Computed values

Q: What does r2SCAN molecular dynamics give for a recoiling O atom in hafnium oxide (monoclinic baddeleyite structure, axes a < b < c, β = 99°, bonded to 3 Hf, 192-atom cell at 0 K, kicked along [-0.48 0.21 1], 46° from pointing at a bonded neighbour, on a line that passes 1.1 Å from the O atom 2.5 Å ahead) (remark: this method missed its lab check in oxides; the pseudopotentials are a few % off in the closest collision; from the kinematics of one head-on collision with a free atom)?
A: The minimum H ion energy to give the threshold recoil (for any lasting damage) is 380 eV, the minimum He ion energy to give the threshold recoil (for any lasting damage) is 132 eV, the minimum B ion energy to give the threshold recoil (for any lasting damage) is 88.1 eV, the minimum F ion energy to give the threshold recoil (for any lasting damage) is 85.4 eV, the minimum Ar ion energy to give the threshold recoil (for any lasting damage) is 104 eV and the minimum As ion energy to give the threshold recoil (for any lasting damage) is 146 eV.